First-principles data

Q: What does DFT (r2SCAN) give for Y$_{5}$AuSe$_{4}$ in No. 87?
A: The C16 is 17.8 GPa.

Q: What does DFT (r2SCAN) give for Ca2Co2Ge2N in C2/m?
A: The largest sphere-integrated spin magnetic moment is 1.10 μB.

Task: estimate the DFT (r2SCAN) result for Ba$_{2}$SrMoO$_{6}$ in No. 87.
Answer: ΔE$_{f}$ -2.87 eV per atom

Q: What does r2SCAN+rVV10 give for TaNbSe4 in P-6m2?
A: The valence-band hole effective mass within the ab plane is 1.3 m0 and the hole effective mass along c is 13 m0.

Q: What does DFT (r2SCAN) give for Mg$_{3}$WRh$_{4}$ in No. 123?
A: The interband part of Im ε(ω) at a photon energy of 0.5 eV is 76, the interband part of Im ε(ω) at a photon energy of 0.75 eV is 37, the interband part of Im ε(ω) at a photon energy of 1 eV is 33, the interband part of Im ε(ω) at a photon energy of 1.25 eV is 33, the interband part of Im ε(ω) at a photon energy of 1.5 eV is 24 and the interband part of Im ε(ω) at a photon energy of 2 eV is 17.

Task: estimate the r2SCAN+rVV10 result for Rb$_{2}$Sr$_{2}$NpS$_{6}$ in No. 12.
Answer: zz component of the Rb electric-field-gradient tensor in its principal axis system -4.24 ×10²¹ V/m², EFG asymmetry parameter η at the Rb site 0.44, magnitude of e²qQ/h at the Rb site 13.7 MHz, highest Rb NQR frequency 7.06 MHz, zz component of the Sr electric-field-gradient tensor in its principal axis system 3.47 ×10²¹ V/m² and EFG asymmetry parameter η at the Sr site 0.07

Task: estimate the DFT (r2SCAN) result for La$_{3}$Ru$_{8}$B$_{6}$ in No. 69.
Answer: ΔE$_{f}$ -0.48 eV per atom

Task: estimate the r2SCAN+U result for CaLa$_{3}$Fe$_{4}$O$_{12}$ in No. 6.
Answer: bulk modulus B 173 GPa